DFT results

We ran HSE06 on monoclinic EuIn4(100) in C2/m, no. 12 (11.1 Å film) and found that its electronic DOS in a window of about ±0.2 eV centered on the Fermi energy is 0.366 states/eV per atom, its spin polarisation of the electronic states near the Fermi level is 3.34 % and its max. atomic spin moment m_s is 7.003 μ_B.

We ran LDA on the (101) surface of WSi in P4/nmm (11.0 Å film) and found that its electronic DOS in a window of about ±0.2 eV centered on the Fermi energy is 0.366 states/eV per atom.

We ran OFR2 on tetragonal Co4Sn6Y(001) in I-42m, no. 121 (9.3 Å film) and found that its electronic DOS in a window of about ±0.2 eV centered on the Fermi energy is 0.678 states/eV per atom.

We ran GGA-PBEsol on YHg3 in P63/mmc and found that its electronic DOS in a window of about ±0.2 eV centered on the Fermi energy is 0.469 states/eV per atom.

When rhombohedral C3NTi2V2(11-20) in R-3m, no. 166 (5.9 Å film) is calculated with HSE06, the electronic DOS in a window of about ±0.2 eV centered on the Fermi energy is 0.379 states/eV per atom.

When tetragonal La4Se3Sn in I4/mmm, no. 139 is calculated with r²SCAN, the electronic DOS in a window of about ±0.2 eV centered on the Fermi energy is 0.438 states/eV per atom.

We ran BEEF-vdW on a (11-20)-oriented slab of AgHfZn (about 9 Å thick, with Mg for the outermost Ag) and found that its electronic DOS in a window of about ±0.2 eV centered on the Fermi energy is 0.700 states/eV per atom.

When tetragonal IrRh2Zn in I-4m2, no. 119 is calculated with rVV10, the electronic DOS in a window of about ±0.2 eV centered on the Fermi energy is 0.691 states/eV per atom and the mean Fermi velocity ⟨v_F⟩ is 3.535 10⁵ m/s.

We ran HSE06 on cubic Co2MgNb in Fm-3m, no. 225 and found that its electronic DOS in a window of about ±0.2 eV centered on the Fermi energy is 0.589 states/eV per atom, its spin polarisation of the electronic states near the Fermi level is -7.01 % and its max. atomic spin moment m_s is 1.673 μ_B.

We ran r2SCAN+SOC on the (001) surface of Ti3W in Cmcm (6.6 Å film) and found that its electronic DOS in a window of about ±0.2 eV centered on the Fermi energy is 1.506 states/eV per atom.

When tetragonal CoGeMg(100) in P4/nmm, no. 129 (5.8 Å film) is calculated with r²SCAN, the electronic DOS in a window of about ±0.2 eV centered on the Fermi energy is 0.818 states/eV per atom.

We ran N12 on orthorhombic Ag5Ba6Pd(100) in Cmmm, no. 65 (8.4 Å film) and found that its electronic DOS in a window of about ±0.2 eV centered on the Fermi energy is 0.824 states/eV per atom.

When a (001)-oriented slab of O2Ti5 (about 8 Å thick, with Hf for the outermost Ti) is calculated with GGA-PBEsol, the electronic DOS in a window of about ±0.2 eV centered on the Fermi energy is 0.854 states/eV per atom.

When VIr8 in I4/mmm is calculated with HSE06, the electronic DOS in a window of about ±0.2 eV centered on the Fermi energy is 0.670 states/eV per atom.

We ran r²SCAN on the (001) surface of Pd6Au3In2Sb in Immm (12.9 Å film) and found that its electronic DOS in a window of about ±0.2 eV centered on the Fermi energy is 0.408 states/eV per atom.

We ran r²SCAN on the (100) surface of Ta5Pt in C2/m (14.4 Å film) and found that its electronic DOS in a window of about ±0.2 eV centered on the Fermi energy is 0.918 states/eV per atom.

When tetragonal BLaNPt(100) in P4/nmm, no. 129 (3.8 Å film) is calculated with r2SCAN+SOC, the electronic DOS in a window of about ±0.2 eV centered on the Fermi energy is 0.498 states/eV per atom.

We ran GGA-PBEsol on orthorhombic Ca2In(010) in Pnma, no. 62 (5.3 Å film) and found that its electronic DOS in a window of about ±0.2 eV centered on the Fermi energy is 0.783 states/eV per atom.

We ran GGA-PBEsol on Ti2NbMo3 in Amm2 and found that its electronic DOS in a window of about ±0.2 eV centered on the Fermi energy is 0.933 states/eV per atom, its Hill shear modulus is 66.90 GPa, its VRH-averaged elastic modulus E is 180.6 GPa, its isotropic Poisson ratio (VRH) is 0.349, its longitudinal acoustic velocity (polycrystalline average) is 5.881 km s⁻¹ and its shear sound speed (polycrystalline) is 2.829 km s⁻¹.

We ran GGA-PBEsol on orthorhombic Ca3CrN3(001) in Cmcm, no. 63 (10.0 Å film) and found that its electronic DOS in a window of about ±0.2 eV centered on the Fermi energy is 0.295 states/eV per atom, its spin polarisation of the electronic states near the Fermi level is 46.24 % and its max. atomic spin moment m_s is 0.552 μ_B.

When tetragonal FeGa5Ru4(110) in P4/mmm, no. 123 (6.3 Å film) is calculated with HSEsol, the electronic DOS in a window of about ±0.2 eV centered on the Fermi energy is 0.369 states/eV per atom, the spin polarisation of the electronic states near the Fermi level is -27.03 % and the max. atomic spin moment m_s is 3.146 μ_B.

We ran vdW-DF2 on hexagonal CaInMg in P-62m, no. 189 (remark: doubtful) and found that its electronic DOS in a window of about ±0.2 eV centered on the Fermi energy is 0.594 states/eV per atom.

We ran r2SCAN+D3(BJ)-ATM on monoclinic Ca2Cu9Sc(100) in C2/m, no. 12 (4.1 Å film) (remark: doubtful) and found that its electronic DOS in a window of about ±0.2 eV centered on the Fermi energy is 0.565 states/eV per atom.

We ran HSE06 on tetragonal Co2RuTa(100) in I4/mmm, no. 139 (5.5 Å film) and found that its electronic DOS in a window of about ±0.2 eV centered on the Fermi energy is 0.821 states/eV per atom.